First-principles data

PBEsol gives wurtzite aluminium nitride (+0.75% shear deformation between [0001] and [1-100]) a strain energy per atom of 0.202 meV per atom and a shear stress of 0.837 GPa. PBEsol gives CoCuNi (I4mm, No. 107) an ω_p ∥ c of 5.848 eV, a (ρλ)_avg over directions of 6.768 10⁻¹⁶ Ω m², a resistivity–mean free path product in the basal plane of 6.267 10⁻¹⁶ Ω m² and a c-axis resistivity–mean free path product of 8.053 10⁻¹⁶ Ω m². r2SCAN predicts that pyrite-type PdS2 (Pa-3) has a mass density of 5.444 g/cc, an average nearest-neighbor distance ⟨d_NN⟩ of 2.194 Å, an a-axis lattice constant of 5.926 Å and an average of the 4 shortest interatomic distances from the S site of 2.396 Å. Experimentally, PdS2 (phase not stated) has a density of 4.92 g/cm³ (phase prepared at 63 kbar, 1450 C, pycnometry). PBEsol gives Ba2Fe4S3Se3 (Amm2) (remark: doubtful) a V/N of 20.3 Å³ per atom. HSE06@PBE gives a sheet of WTe2 a valence band maximum below the vacuum level of 4.78 eV. PBE predicts that L12 Ag3In (ε_biax = +1.6% in the (111) plane, all other strains zero) has an average v_F of 11.64 10⁵ m/s, a strain energy per atom of 4.504 meV per atom and an average in-plane stress (tensile positive) of 2.359 GPa. PBEsol gives rhombohedral BiAlO3 (R3c) (-2% biaxial strain in the (0001) plane) a reciprocal of the direction-averaged inverse hole effective mass of 1.799 mₑ and an average in-plane stress (tensile positive) of -8.640 GPa. PBEsol predicts that GaAl2Sb3 (Imm2) has a V/N of 29.1 Å³ per atom.